| Crystal | Case | Method | Remark | Result |
|---|---|---|---|---|
| Si(111)–CH3 (one Si–CH3 bond on each surface Si) | O atom (in CO2; bonded to C) of reacted CO2 (turned into C2H3O2 (with CH3 from the slab, on Si)), coverage 0.87 per nm² | r2SCAN ΔSCF on r2SCAN+rVV10 geometries | not checked against measurements; other products may be lower; less sure, as electrons probably drifted into a level that the hole pulls down | ΔEB(O 1s) relative to C-bonded O in CO2 gas -5.68 eV; final-state component ΔE_final of the O 1s shift from O bonded to C in CO2 gas -3.03 eV |
| GaN(0001) with co-adsorbed H on surrounding sites | reaction CH3* + H* → CH4(g) (recombinative desorption) at two neighbouring top atoms (B-CH3 and Ga-H), H on three top atoms in four, 1.05 nm² cell | rev-vdW-DF2//r2SCAN+rVV10 | r2SCAN+rVV10 missed its lab check on barriers | energy barrier measured from an intermediate 2.18 eV; reverse reaction barrier measured from an intermediate 2.45 eV |